Relaxed structures from a DFT study of interstitial H in BiSbTe3 (P2/m)

They can include metastable forms and reference structures, such as a clean host or a free molecule. Learned potentials proposed many of the starting structures, and made any amorphous part.

A periodic cell (Bi10HSb10Te30, charge +1), relaxed in r2SCAN+rVV10:
51
Lattice="-7.5259 8.6777 0.0044 5.0161 4.3389 10.3884 2.5098 8.6777 -10.3928" pbc="T T T"
Sb 1.059 10.87 -8.524
Bi -2.583 13.073 -8.328
Te 0.042 8.693 -6.744
Te 3.702 10.888 -6.655
Te 0.052 13.008 -6.738
Te -3.832 15.234 -6.622
Te -1.214 6.537 -3.786
Te -1.229 10.876 -3.781
Te -1.258 15.207 -3.793
Te 2.39 8.726 -3.704
Te 2.394 13.043 -3.704
Te -5.127 13.055 -3.704
Bi 5.01 13.031 -2.05
Sb 1.16 15.205 -2.073
Sb 1.218 6.511 -2.007
Bi -2.467 8.705 -2.045
Sb -6.282 10.858 -2.003
Sb 1.217 10.861 -2.015
Bi -2.534 13.017 -2.046
Bi -2.554 17.364 -2.04
Te -0.013 4.368 -0.009
Te -3.764 6.519 -0.008
Te 3.751 6.538 -0.013
Te -0.005 8.692 0.004
Te -3.771 10.872 -0.004
Te 3.748 10.874 -0.017
Te -0.022 13.056 -0.019
Te 3.735 15.224 -0.013
Te -0.01 17.38 -0.018
Bi 2.533 4.39 2.017
Sb -1.193 6.534 2.021
Bi -5.02 8.701 2.027
Bi 2.507 8.728 2.035
Sb -1.244 10.881 1.977
Sb 6.25 10.88 1.973
Bi 2.431 13.035 2.034
Sb -1.248 15.227 1.979
Te -2.413 8.695 3.673
Te 5.104 8.694 3.683
Te -2.409 13.027 3.677
Te 1.227 6.537 3.767
Te 1.198 10.868 3.767
Te 1.184 15.208 3.766
H 2.492 2.213 5.152
Te 3.804 6.515 6.603
Te -3.706 10.858 6.637
Te -0.082 8.731 6.707
Te -0.07 13.052 6.721
Bi 2.549 8.673 8.306
Sb -1.125 10.872 8.494
Te 5.007 4.362 10.37

A periodic cell (Bi10HSb10Te30, charge -1), relaxed in r2SCAN+rVV10 with forces of up to 0.24 eV/Å left:
51
Lattice="-7.5259 8.6777 0.0044 5.0161 4.3389 10.3884 2.5098 8.6777 -10.3928" pbc="T T T"
Te 2.441 8.751 -10.327
Bi -2.562 13.026 -8.352
Sb 1.122 10.798 -8.121
Te 0.062 13.088 -6.676
Te -3.855 15.202 -6.592
Te -0.146 8.223 -6.441
Te 2.519 8.908 -3.836
Te -1.201 10.823 -3.794
Te -1.337 6.4 -3.738
Te -5.106 12.988 -3.724
Te 2.416 13.116 -3.674
Te -1.196 15.2 -3.732
Sb 1.263 6.502 -2.15
Sb 1.28 10.84 -2.063
Bi -2.528 17.401 -2.074
Bi -2.516 8.66 -2.046
Sb -6.323 10.852 -1.959
Bi -2.48 13 -2.026
Bi 5.006 13.03 -2.012
Sb 1.225 15.21 -1.911
Te 0.158 4.634 -0.249
Te 0.006 8.689 -0.054
Te -3.753 15.235 -0.091
Te -3.783 6.535 0.043
Te -3.8 10.832 -0.027
Te 3.743 10.847 -0.001
Te -0.011 12.976 -0.002
Te -0.025 17.373 0.007
Te 3.734 15.131 0.126
H -0.74 3.256 1.064
Bi 2.502 4.397 1.938
Sb -1.26 10.829 1.939
Sb -1.242 15.15 1.932
Sb -1.245 6.579 1.962
Bi -5.095 8.703 2.042
Bi 2.462 8.683 2.014
Sb 6.192 10.828 2.093
Bi 2.503 12.949 2.116
Te -2.451 12.988 3.64
Te 1.22 2.276 3.718
Te 1.198 6.503 3.735
Te 5.076 8.543 3.661
Te -2.457 8.656 3.676
Te 1.08 10.761 3.762
Te 1.182 15.163 3.761
Te -3.67 10.921 6.642
Te 3.766 6.537 6.658
Te -0.119 13.043 6.716
Te -0.128 8.722 6.773
Bi 2.461 8.644 8.448
Sb -1.315 10.896 8.464

A periodic cell (Bi10HSb10Te30, atomic moments summing to 0.6 μB), relaxed in r2SCAN+rVV10 with forces of up to 0.13 eV/Å left:
51
Lattice="-7.5259 8.6777 0.0044 5.0161 4.3389 10.3884 2.5098 8.6777 -10.3928" pbc="T T T"
Te 2.459 8.723 -10.35
Bi -2.546 13.025 -8.353
Sb 1.127 10.736 -8.12
Te 0.069 13.038 -6.679
Te 3.705 10.892 -6.634
Te -3.839 15.193 -6.61
Te -0.09 8.356 -6.494
Te -1.286 6.472 -3.766
Te 2.47 8.816 -3.774
Te -1.222 10.844 -3.77
Te -5.113 13.012 -3.72
Te 2.405 13.08 -3.673
Te -1.206 15.194 -3.741
Sb 1.267 6.535 -2.144
Bi -2.525 8.677 -2.03
Sb -6.321 10.843 -1.981
Sb 1.243 10.849 -2.02
Bi -2.507 13.006 -2.028
Bi 5.006 13.018 -2.011
Sb 1.23 15.194 -1.957
Bi -2.508 17.372 -2.039
Te 0.095 4.582 -0.167
Te -3.786 6.526 0.027
Te 3.748 6.533 -0.045
Te -0.011 8.691 -0.027
Te -3.797 10.846 -0.012
Te 3.742 10.85 -0.002
Te -0.009 13 -0.007
Te -0.027 17.371 0.018
Te 3.763 15.173 0.069
H -0.662 3.187 0.965
Bi 2.492 4.386 1.998
Sb -1.249 6.577 1.979
Bi -5.076 8.691 2.034
Bi 2.467 8.693 2.016
Sb -1.271 10.844 1.957
Sb 6.231 10.818 2.039
Sb -1.259 15.172 1.964
Bi 2.462 12.986 2.069
Te 5.079 8.603 3.676
Te -2.451 8.683 3.687
Te -2.449 12.999 3.671
Te 1.195 6.524 3.752
Te 1.13 10.816 3.758
Te 1.179 15.175 3.761
Te 3.768 6.522 6.641
Te -3.711 10.885 6.65
Te -0.128 8.72 6.733
Te -0.126 13.044 6.718
Bi 2.459 8.653 8.382
Sb -1.308 10.876 8.45

A periodic cell (Bi10HSb10Te30, charge +1), relaxed in r2SCAN+rVV10 with forces of up to 0.25 eV/Å left:
51
Lattice="-7.5259 8.6777 0.0044 5.0161 4.3389 10.3884 2.5098 8.6777 -10.3928" pbc="T T T"
Sb 1.275 10.878 -8.377
Bi -2.515 13.051 -8.371
Te 0.098 8.682 -6.719
Te 0.095 13.017 -6.705
Te 3.722 10.862 -6.635
Te -3.812 15.2 -6.636
Te -1.189 6.516 -3.784
Te -1.217 10.812 -3.788
Te -1.225 15.139 -3.759
Te 2.438 8.653 -3.716
Te -5.13 13.011 -3.718
Te 2.392 12.958 -3.696
Bi -2.565 12.95 -2.075
Sb 1.253 6.487 -1.977
Bi -2.507 8.657 -2.04
Sb 1.233 10.738 -2.034
Sb -6.302 10.821 -2.007
Bi 5.003 12.993 -2.046
Bi -2.478 17.339 -2.03
Sb 1.095 14.886 -1.888
Te 0.006 13.007 -0.059
Te 0.007 4.348 0.006
Te -3.765 6.519 -0.006
Te -0.006 8.664 -0.017
Te -3.76 10.841 -0.005
Te 3.765 10.838 -0.019
Te -3.752 15.172 -0.011
Te 3.758 15.193 -0.013
Te 0.006 17.355 -0.008
Bi 2.516 4.354 2.028
Sb -1.223 6.496 1.97
Bi -5.066 8.684 2.017
Bi 2.5 8.664 1.985
Sb 6.274 10.833 1.954
Bi 2.58 13.119 1.954
Sb -1.219 15.219 2.002
Sb -1.293 10.791 2.058
Te -2.417 8.682 3.702
Te 5.105 8.663 3.663
Te 1.248 10.895 3.673
Te -2.415 13 3.695
Te 1.231 15.202 3.743
Te 1.207 6.516 3.757
H 0.524 9.701 5.429
Te 3.806 6.5 6.618
Te -3.715 10.852 6.637
Te -0.097 13.037 6.685
Te -0.109 8.709 6.751
Bi 2.576 8.705 8.338
Sb -1.297 10.92 8.445
Te 5.007 4.351 10.382

A periodic cell (Bi10HSb10Te30, atomic moments summing to 0.5 μB), relaxed in r2SCAN+rVV10 with forces of up to 0.14 eV/Å left:
51
Lattice="-7.5259 8.6777 0.0044 5.0161 4.3389 10.3884 2.5098 8.6777 -10.3928" pbc="T T T"
Sb 1.286 10.897 -8.433
Bi -2.508 13.038 -8.388
Te 0.061 8.583 -6.702
Te 0.107 13.013 -6.746
Te -3.798 15.21 -6.667
H 3.062 9.844 -4.972
Te -1.211 6.438 -3.772
Te -1.204 10.851 -3.792
Te -1.199 15.179 -3.789
Te 2.431 8.742 -3.735
Te -5.137 12.981 -3.705
Te 2.418 13.045 -3.719
Bi -2.474 8.656 -2.075
Bi -2.503 13.003 -2.066
Bi 5.016 12.992 -2.076
Bi -2.449 17.38 -2.095
Sb 1.156 6.286 -1.989
Sb -6.29 10.753 -2.027
Sb 1.227 10.904 -1.991
Sb 1.235 15.19 -2.004
Te -3.735 15.23 -0.066
Te 0.012 17.36 -0.052
Te -0.032 4.269 -0.014
Te -3.748 6.501 -0.039
Te 0.015 8.676 -0.033
Te -3.758 10.838 -0.049
Te 3.76 10.847 -0.03
Te 0.012 13.005 -0.046
Te 3.766 15.17 -0.008
Te -0.009 21.678 -0.023
Bi 2.599 4.427 1.931
Sb -1.217 10.82 1.938
Sb -1.218 6.539 1.971
Bi -5.003 8.678 1.972
Bi 2.506 8.707 1.996
Sb 6.273 10.886 1.997
Bi 2.52 13.024 2.022
Sb -1.241 15.219 1.973
Te 1.287 2.244 3.643
Te -2.413 8.654 3.644
Te -2.39 13.004 3.633
Te 1.239 6.504 3.7
Te 5.105 8.635 3.65
Te 1.199 10.832 3.719
Te 1.223 15.198 3.725
Te 3.797 6.491 6.598
Te -3.683 10.879 6.581
Te -0.097 8.682 6.67
Te -0.073 13.012 6.659
Bi 2.473 8.615 8.321
Sb -1.255 10.828 8.381

A periodic cell (Bi10HSb10Te30, charge -1), relaxed in r2SCAN+rVV10 with forces of up to 0.26 eV/Å left:
51
Lattice="-7.5259 8.6777 0.0044 5.0161 4.3389 10.3884 2.5098 8.6777 -10.3928" pbc="T T T"
H 2.001 9.801 -9.243
Bi -2.428 13.084 -8.295
Sb 1.175 10.952 -8.169
Te 0.125 8.61 -6.72
Te -3.83 15.21 -6.673
Te 3.715 10.878 -6.608
Te -0.055 13.453 -6.425
Te -1.194 10.863 -3.776
Te -1.207 6.514 -3.739
Te 2.451 12.966 -3.74
Te -5.098 13.058 -3.652
Te -1.21 15.236 -3.724
Te 2.439 8.64 -3.646
Bi 5.063 12.981 -2.059
Sb 1.334 15.17 -2.074
Bi -2.494 8.693 -2.018
Sb 1.25 10.81 -2.006
Sb -6.282 10.864 -1.955
Bi -2.466 13.029 -2.014
Bi -2.445 17.353 -1.984
Sb 1.22 6.49 -1.931
Te -3.735 6.536 0.009
Te 3.776 6.525 0.018
Te 0.01 8.724 0.003
Te -3.748 10.868 0.006
Te 3.764 10.883 -0.001
Te 0.038 13.04 -0.017
Te 3.829 15.173 0.01
Te 0.079 17.345 -0.038
Te -0.04 4.328 0.068
Sb 6.331 10.809 1.883
Bi 2.462 4.386 2.028
Bi -5.016 8.736 2.033
Bi 2.496 8.717 2.026
Sb -1.217 10.942 1.987
Bi 2.542 13.043 2.022
Sb -1.192 15.226 1.962
Sb -1.3 6.563 2.104
Te 5.135 8.693 3.648
Te -2.43 8.811 3.705
Te -2.411 13.076 3.67
Te 1.237 6.532 3.769
Te 1.22 10.883 3.772
Te 1.252 15.225 3.758
Te 3.852 6.523 6.639
Te 0.014 8.507 6.559
Te -3.697 10.811 6.603
Te -0.07 13.087 6.689
Bi 2.502 8.65 8.341
Sb -1.216 10.821 8.295
Te -2.349 12.751 10.134

A periodic cell (Bi10HSb10Te30, charge -1), relaxed in r2SCAN+rVV10 with forces of up to 0.21 eV/Å left:
51
Lattice="-7.5259 8.6777 0.0044 5.0161 4.3389 10.3884 2.5098 8.6777 -10.3928" pbc="T T T"
Sb 1.282 10.818 -8.426
Bi -2.493 13.019 -8.388
Te 0.088 8.662 -6.729
Te 0.116 12.974 -6.731
Te 3.693 10.827 -6.619
Te -3.812 15.174 -6.64
Te -1.146 6.465 -3.76
Te -1.183 10.846 -3.778
Te 2.412 8.688 -3.675
Te -5.099 13.026 -3.724
Te 2.413 13.018 -3.672
Te -1.216 15.158 -3.741
Bi -2.481 8.653 -2.069
Sb -6.242 10.825 -2.073
Sb 1.214 10.84 -1.969
Bi -2.534 12.992 -2.042
Bi 5.03 12.999 -2.034
Bi -2.51 17.331 -2.039
Sb 1.211 6.538 -1.928
Sb 1.209 15.107 -1.919
Te -3.807 10.792 -0.155
Te 0.041 17.412 -0.056
Te 0.076 4.286 -0.005
Te -3.744 6.523 -0.008
Te -7.5 8.685 -0.019
Te -0.005 8.669 -0.035
Te 3.762 10.838 -0.007
Te 0 13.025 -0.03
Te -3.73 15.181 0.019
Te 3.776 15.163 -0.005
Sb -1.209 6.449 1.931
Bi -5.042 8.639 2.043
Sb 6.292 10.897 1.952
Bi 2.421 12.968 2.049
Sb -1.199 15.298 1.987
Bi 2.543 4.377 2.106
Bi 2.449 8.757 2.056
Sb -1.806 10.885 2.295
H -3.511 10.952 2.792
Te 1.213 6.501 3.748
Te 5.125 8.722 3.65
Te -2.433 8.398 3.752
Te 1.217 10.841 3.798
Te -2.381 13.394 3.831
Te 1.257 15.209 3.752
Te 3.767 6.517 6.637
Te -3.71 10.833 6.589
Te -0.047 13.01 6.63
Te -0.038 8.672 6.7
Sb -1.244 10.795 8.316
Bi 2.533 8.668 8.378

A periodic cell (Bi10HSb10Te30, charge +1), relaxed in r2SCAN+rVV10 with forces of up to 0.18 eV/Å left:
51
Lattice="-7.5259 8.6777 0.0044 5.0161 4.3389 10.3884 2.5098 8.6777 -10.3928" pbc="T T T"
Sb 1.229 10.793 -8.356
Bi -2.49 13.038 -8.387
Te 0.099 8.677 -6.715
Te 0.103 13.004 -6.724
Te -3.803 15.198 -6.656
H 3.045 9.714 -4.995
Te -1.211 6.465 -3.792
Te -1.193 10.86 -3.781
Te -1.2 15.188 -3.795
Te 2.421 8.721 -3.673
Te -5.13 12.965 -3.72
Te 2.422 13.049 -3.734
Bi -2.467 8.663 -2.058
Sb -6.285 10.739 -2.057
Bi -2.518 13 -2.072
Bi 5.029 12.999 -2.072
Bi -2.428 17.389 -2.074
Sb 1.227 10.928 -1.972
Sb 1.232 15.173 -2.034
Sb 1.108 6.223 -1.927
Te 0.02 4.332 -0.088
Te -3.743 6.497 -0.038
Te 0.015 8.682 -0.033
Te -3.75 10.841 -0.04
Te 3.771 10.863 -0.036
Te -0.004 13.038 -0.033
Te -3.758 15.199 -0.033
Te 3.777 15.185 -0.035
Te 0.016 17.372 -0.02
Bi 2.59 4.444 1.933
Sb -1.236 10.838 1.93
Sb 6.314 10.844 1.943
Sb -1.214 6.545 1.975
Bi -5.013 8.667 1.966
Bi 2.508 8.719 1.99
Bi 2.468 13.027 1.987
Sb -1.229 15.222 1.991
Te -2.404 8.67 3.642
Te 1.264 2.215 3.658
Te 1.241 6.529 3.717
Te 5.118 8.69 3.655
Te 1.217 10.865 3.725
Te -2.404 13.022 3.65
Te 1.221 15.205 3.732
Te 3.805 6.477 6.571
Te -0.103 8.678 6.646
Te -3.694 10.854 6.579
Te -0.064 12.992 6.653
Bi 2.463 8.617 8.287
Sb -1.251 10.832 8.385
Te -2.503 13.01 10.351

A periodic cell (Bi10HSb10Te30, charge +1), relaxed in r2SCAN+rVV10 with forces of up to 0.19 eV/Å left:
51
Lattice="-7.5259 8.6777 0.0044 5.0161 4.3389 10.3884 2.5098 8.6777 -10.3928" pbc="T T T"
Sb 1.277 10.846 -8.436
Bi -2.521 13.017 -8.402
Te 0.104 8.662 -6.729
Te 3.714 10.838 -6.681
Te 0.088 12.966 -6.745
Te -3.836 15.163 -6.658
H -0.55 16.289 -5.461
Te -1.222 6.481 -3.812
Te -1.244 10.812 -3.798
Te 2.407 8.679 -3.729
Te -5.128 12.999 -3.727
Te 2.408 13.02 -3.748
Te -1.262 15.137 -3.746
Bi -2.51 8.623 -2.075
Sb -6.297 10.801 -2.071
Sb 1.215 10.801 -2.06
Bi 5.002 12.982 -2.087
Sb 1.289 15.23 -2.119
Sb 1.235 6.508 -2.017
Bi -2.59 12.898 -2.017
Bi -2.514 17.357 -2.047
Te 0.004 4.308 -0.05
Te 3.749 15.173 -0.055
Te -3.772 6.481 -0.044
Te 3.749 6.504 -0.043
Te -0.011 8.661 -0.049
Te -3.767 10.819 -0.042
Te 3.742 10.845 -0.042
Te -0.022 13.011 0.003
Te -0.004 17.353 -0.044
Sb -1.229 6.419 1.896
Sb 6.266 10.847 1.92
Sb -1.115 11.107 1.855
Bi 2.518 4.345 1.991
Bi -5.098 8.631 2.004
Bi 2.473 8.68 1.983
Bi 2.552 13.062 2.017
Sb -1.239 15.278 1.98
Te -2.427 8.608 3.594
Te -2.394 13.058 3.646
Te 1.197 6.485 3.698
Te 5.086 8.685 3.659
Te 1.221 10.882 3.711
Te 1.214 15.196 3.734
Te 3.791 6.478 6.576
Te -0.094 8.673 6.633
Te -3.729 10.827 6.583
Te -0.102 13.001 6.643
Bi 2.547 8.657 8.317
Sb -1.293 10.845 8.359
Te -2.525 12.985 10.333

A periodic cell (Bi10HSb10Te30, charge +1), relaxed in r2SCAN+rVV10 with forces of up to 0.13 eV/Å left:
51
Lattice="-7.5259 8.6777 0.0044 5.0161 4.3389 10.3884 2.5098 8.6777 -10.3928" pbc="T T T"
Sb 1.297 10.883 -8.407
Bi -2.488 13.006 -8.325
Te 0.093 8.666 -6.662
Te 3.776 10.82 -6.682
Te 0.109 12.995 -6.669
Te -3.764 15.185 -6.607
H 3.069 12.14 -4.939
Te -1.2 6.469 -3.763
Te 2.408 8.636 -3.711
Te -1.193 10.807 -3.741
Te -5.078 12.998 -3.681
Te -1.189 15.215 -3.718
Te 2.397 12.99 -3.62
Sb 1.249 6.446 -2.007
Bi -2.487 8.629 -2.031
Sb -6.26 10.837 -1.959
Bi -2.466 13.001 -2.023
Bi 5.08 12.982 -2
Bi -2.545 17.351 -2.049
Sb 1.216 10.707 -1.944
Sb 1.153 15.461 -1.825
Te 0.008 4.308 0.011
Te -3.74 6.485 0.021
Te 0.014 8.638 0.001
Te -7.507 8.673 0.021
Te -3.737 10.836 0.001
Te 3.781 10.829 0.022
Te 0.025 13.001 0.009
Te -3.738 15.179 -0.002
Te 3.781 15.185 0.024
Te 0.005 17.363 -0.035
Bi 2.528 4.35 2.017
Bi -4.945 8.63 1.984
Bi 2.53 8.675 2.039
Sb -1.2 10.862 1.987
Bi 2.5 13.016 2.016
Sb -1.228 15.158 2.015
Sb -1.211 6.507 2.053
Sb 6.278 10.92 2.126
Te -2.391 8.648 3.694
Te 5.125 8.643 3.709
Te -2.395 12.991 3.686
Te 1.238 6.495 3.784
Te 1.235 10.835 3.758
Te 1.233 15.167 3.767
Te 3.831 6.478 6.641
Te -3.706 10.85 6.641
Te -0.098 8.737 6.728
Te -0.066 13.038 6.689
Bi 2.541 8.629 8.344
Sb -1.233 10.923 8.387

A periodic cell (Bi10HSb10Te30, atomic moments summing to 0.6 μB), relaxed in r2SCAN+rVV10 with forces of up to 0.15 eV/Å left:
51
Lattice="-7.5259 8.6777 0.0044 5.0161 4.3389 10.3884 2.5098 8.6777 -10.3928" pbc="T T T"
Sb 1.309 10.889 -8.439
Bi -2.515 13.009 -8.378
Te 0.12 8.672 -6.705
Te 3.753 10.843 -6.663
Te 0.107 12.993 -6.729
Te -3.773 15.206 -6.647
Te -1.176 6.487 -3.787
Te -1.16 10.835 -3.761
Te -5.009 13.141 -3.793
Te -1.155 15.201 -3.768
Te 2.455 8.721 -3.696
Te 2.432 13.033 -3.684
Sb -6.213 10.864 -2.162
Bi -2.464 13.014 -2.063
Sb 1.289 6.495 -2.035
Bi -2.459 8.652 -2.044
Sb 1.281 10.829 -1.982
Bi 5.018 12.974 -2.035
Sb 1.248 15.191 -1.97
Bi -2.469 17.334 -2.027
Te -7.376 8.9 -0.184
Te -3.73 10.855 -0.054
Te 0.041 4.333 -0.047
Te -3.748 6.491 -0.027
Te 0.04 8.641 -0.028
Te 3.812 10.811 0.044
Te 0.021 13.009 -0.004
Te -3.733 15.169 -0.018
Te 3.79 15.184 -0.004
Te -0.001 17.369 0.019
H 6.92 11.825 0.922
Sb -1.224 6.486 1.943
Bi 2.517 4.338 2.005
Bi -4.986 8.707 1.985
Sb -1.215 10.82 1.951
Bi 2.521 13.005 2.01
Sb -1.241 15.138 2.013
Bi 2.511 8.628 2.054
Sb 6.195 10.706 2.242
Te 1.181 6.459 3.746
Te -2.402 8.639 3.651
Te 1.232 10.822 3.739
Te -2.396 12.925 3.663
Te 1.231 15.169 3.753
Te 4.979 8.336 3.871
Te 3.779 6.462 6.597
Te -3.71 10.839 6.622
Te -0.076 8.683 6.695
Te -0.048 12.995 6.65
Bi 2.54 8.662 8.343
Sb -1.256 10.823 8.373

A periodic cell (Bi10HSb10Te30, atomic moments summing to 0.6 μB), relaxed in r2SCAN+rVV10 with forces of up to 0.14 eV/Å left:
51
Lattice="-7.5259 8.6777 0.0044 5.0161 4.3389 10.3884 2.5098 8.6777 -10.3928" pbc="T T T"
Sb 1.297 10.901 -8.403
Bi -2.487 13.042 -8.303
Te 0.149 8.706 -6.683
Te 0.145 13.034 -6.684
Te 3.75 10.867 -6.601
Te -3.782 15.211 -6.587
Te -1.567 6.519 -3.976
Te -1.178 10.856 -3.72
Te 2.422 13.035 -3.651
Te -1.208 15.19 -3.72
Te 2.428 8.694 -3.641
Te -5.089 13.042 -3.646
Sb 1.057 6.497 -2.193
Bi -2.554 8.656 -2.048
Bi -2.455 13.003 -1.985
Bi 5.029 13.015 -2.012
Bi -2.469 17.342 -1.968
Sb 1.25 10.838 -1.919
Sb -6.301 10.852 -1.945
Sb 1.245 15.167 -1.948
H 2.434 6.515 -0.946
Te 0.008 0.012 0.021
Te 0.002 4.391 -0.009
Te -3.753 6.519 0.021
Te 0.014 8.676 0.005
Te -3.777 10.85 0.008
Te 3.783 10.867 0.043
Te 3.778 15.199 0.03
Te 0.031 13.025 0.062
Te 0.045 17.363 0.053
Te -3.479 15.2 0.229
Sb -1.222 6.533 1.996
Sb -1.238 10.853 1.966
Sb 6.315 10.876 2.024
Bi 2.496 4.36 2.069
Bi -5.011 8.704 2.06
Bi 2.508 8.711 2.07
Bi 2.545 13.055 2.087
Sb -1.158 15.203 2.17
Te -2.403 8.677 3.698
Te -2.412 12.987 3.731
Te 1.223 6.525 3.788
Te 5.129 8.705 3.751
Te 1.166 10.868 3.787
Te 1.367 15.212 3.897
Te 3.803 6.519 6.641
Te -0.151 8.668 6.735
Te -3.732 10.837 6.669
Te -0.133 13.057 6.736
Bi 2.479 8.685 8.326
Sb -1.291 10.823 8.459

A periodic cell (Bi10HSb10Te30, charge -1), relaxed in r2SCAN+rVV10 with forces of up to 0.22 eV/Å left:
51
Lattice="-7.5259 8.6777 0.0044 5.0161 4.3389 10.3884 2.5098 8.6777 -10.3928" pbc="T T T"
Sb 1.299 10.778 -8.462
Bi -2.518 12.987 -8.381
Te 0.085 8.613 -6.765
Te 0.093 12.851 -6.735
Te 3.731 10.788 -6.643
Te -3.903 15.056 -6.63
Te -1.133 6.551 -3.76
Te -1.304 15.038 -3.751
Te 2.426 8.656 -3.689
Te -1.224 10.836 -3.737
Te 2.452 12.948 -3.741
Te -5.115 13.022 -3.62
Sb 1.299 15.143 -2.165
Bi 5.077 12.96 -2.052
Bi -2.486 17.292 -2.062
Bi -2.493 8.648 -2.023
Sb 1.241 10.803 -1.983
Bi -2.527 12.943 -1.961
Sb 1.221 6.518 -1.938
Sb -6.274 10.827 -1.921
Te 0.197 13.277 -0.264
Te 3.808 15.199 -0.109
Te 0.034 17.33 -0.057
Te 0.008 4.315 -0.007
Te -3.75 6.464 -0.012
Te -0.047 8.709 0.047
Te 3.76 10.794 -0.041
Te -3.75 15.175 0.03
Te 0.014 21.611 -0.014
Te -3.779 10.753 0.115
H -0.79 11.904 1.053
Sb 6.301 10.793 1.934
Bi 2.536 13.035 1.923
Bi 2.472 4.322 2.027
Bi 2.456 8.663 2.017
Sb -1.211 15.229 1.967
Sb -1.299 6.456 2.09
Bi -4.999 8.561 2.108
Sb -1.375 10.757 2.276
Te 5.088 8.62 3.661
Te 1.231 10.905 3.697
Te -2.433 13.05 3.711
Te 1.241 15.143 3.723
Te 1.194 6.491 3.785
Te -2.633 8.178 3.941
Te 0.05 8.879 6.536
Te 3.841 6.477 6.635
Te -3.688 10.772 6.59
Te -0.063 13.071 6.713
Bi 2.518 8.682 8.287
Sb -1.196 10.788 8.31

A periodic cell (Bi10HSb10Te30, charge -1), relaxed in r2SCAN+rVV10 with forces of up to 0.24 eV/Å left:
51
Lattice="-7.5259 8.6777 0.0044 5.0161 4.3389 10.3884 2.5098 8.6777 -10.3928" pbc="T T T"
Sb 1.303 10.828 -8.467
Bi -2.479 13.049 -8.349
Te 0.101 8.676 -6.724
Te 0.087 13.013 -6.677
Te 3.662 10.899 -6.636
Te -3.827 15.201 -6.62
Te -1.19 6.543 -3.779
Te -1.259 15.169 -3.758
Te 2.424 8.703 -3.668
Te -1.207 10.859 -3.749
Te 2.402 12.979 -3.666
Te -5.133 13.068 -3.661
Bi 5.076 12.955 -2.058
Bi -2.424 17.408 -2.051
Sb 1.224 6.546 -1.968
Bi -2.495 8.723 -2.036
Sb 1.238 10.806 -1.966
Bi -2.526 13.019 -2.007
Sb 1.2 15.081 -1.996
Sb -6.33 10.921 -1.935
Te 0.012 0.019 0.023
Te -0.077 4.403 -0.003
Te 3.752 6.54 -0.007
Te -0.023 8.681 0.019
Te -3.783 10.843 0.008
Te 3.769 10.864 -0.005
Te -0.042 12.97 0.049
Te 3.734 15.203 -0.027
Te 0.006 17.354 0.02
Te -3.712 6.577 0.175
Sb -1.204 15.272 1.916
Bi 2.482 4.361 2.007
Bi 2.497 8.706 2.032
Sb 6.317 10.867 1.956
Bi 2.514 13.053 2.028
Sb -1.285 6.547 2.063
Bi -5.038 8.72 2.067
Sb -1.268 10.913 2.065
Te 1.256 6.512 3.75
Te 5.121 8.69 3.66
Te -2.47 13.037 3.687
Te 1.218 15.219 3.74
Te -2.462 8.695 3.753
Te 1.202 10.875 3.793
Te -0.138 8.325 6.55
Te 3.796 6.539 6.642
Te -3.728 10.864 6.59
Te -0.09 13.294 6.642
H 0.985 10.727 7.646
Sb -0.738 10.819 8.098
Bi 2.457 8.672 8.275

A periodic cell (Bi20HSb20Te60, atomic moments summing to 0.5 μB), relaxed in r2SCAN+rVV10:
101
Lattice="10.0357 4.3389 -10.3972 -2.5098 13.0166 10.3928 12.5419 4.3389 10.384" pbc="T T T"
Te 7.561 4.273 -6.683
Te 11.227 6.495 -6.646
Te 6.342 6.508 -3.765
Te 13.879 6.534 -3.768
Te 9.971 4.354 -3.712
Te 9.973 8.695 -3.695
Bi 5.023 4.332 -2.035
Sb 8.776 6.515 -2.007
Sb 16.296 6.536 -1.994
Bi 12.556 8.69 -2.036
Sb 8.779 10.855 -1.989
Te 3.755 2.156 -0.007
Te 7.527 4.333 -0.029
Te 3.755 6.497 -0.016
Te 11.292 6.516 -0.024
Te 7.528 8.669 -0.02
Te 15.049 8.681 -0.009
Te 11.29 10.849 -0.011
Te 18.807 10.827 0.001
Te 7.526 13.006 0.001
Te 11.289 15.183 -0.005
Te 7.509 17.329 0.019
Bi 2.504 4.329 2.029
Bi 10.031 4.351 2.002
Sb 6.268 6.495 1.961
Sb 13.801 6.51 1.998
Bi 2.498 8.662 2.01
Bi 10.027 8.676 2.014
Bi 17.56 8.667 2.043
Sb 6.273 10.842 1.993
Sb 13.813 10.854 1.986
Sb 21.348 10.868 1.968
Bi 10.021 13.015 2.023
Bi 17.564 13.008 1.999
Sb 6.262 15.195 2.015
Sb 13.799 15.199 1.954
Bi 10.021 17.35 2.03
Te 16.292 15.27 3.641
Te 5.085 4.325 3.671
Te 1.188 6.495 3.742
Te 8.71 6.5 3.726
Te 16.222 6.483 3.742
Te 5.078 8.645 3.667
Te 12.602 8.665 3.673
Te 8.71 10.831 3.735
Te 16.231 10.853 3.749
Te 5.067 12.968 3.688
Te 12.619 13.011 3.67
Te 20.126 13.007 3.674
Te 12.617 17.347 3.664
Te 8.707 15.169 3.752
H 15.642 14.236 5.521
Te 3.831 6.522 6.636
Te 11.346 6.485 6.635
Te 3.828 10.849 6.632
Te 11.347 10.805 6.645
Te 3.822 15.182 6.629
Te 11.364 15.208 6.623
Te 18.89 15.2 6.633
Te 7.467 4.357 6.703
Te 14.953 8.638 6.722
Te -0.065 8.687 6.711
Te 7.455 8.677 6.696
Te 7.463 13.023 6.685
Te 15.001 13.07 6.661
Te 14.99 17.392 6.706
Bi 10.01 8.642 8.345
Bi 10.056 13.009 8.337
Bi 17.6 13.022 8.347
Bi 10.05 17.383 8.325
Bi 10.04 4.322 8.359
Sb 13.775 6.444 8.394
Sb 6.25 6.505 8.403
Bi 2.522 8.679 8.361
Sb 13.703 10.672 8.437
Sb -1.273 10.831 8.409
Sb 6.263 10.851 8.381
Bi 2.519 13.015 8.352
Sb 6.265 15.196 8.365
Sb 13.773 15.242 8.405
Bi 17.571 17.354 8.366
Te 8.805 15.217 10.336
Te 12.502 8.6 10.427
Te 5.016 8.678 10.386
Te 8.788 10.842 10.362
Te 5.013 13.019 10.365
Te 12.549 13.004 10.367
Te 16.302 15.18 10.38
Te 12.543 17.367 10.365
Te 16.295 19.52 10.396
Bi 7.566 13.086 12.317
Sb 11.317 15.166 12.348
Sb 11.302 10.847 12.378
Sb 3.778 15.189 12.367
Bi 15.042 17.344 12.414
Te 10.098 13.015 14.041
Te 6.22 15.18 14.101
Te 13.723 15.158 14.119
Te 10.096 17.336 14.051
Te 8.846 15.183 17.033
Te 12.469 17.341 17.091
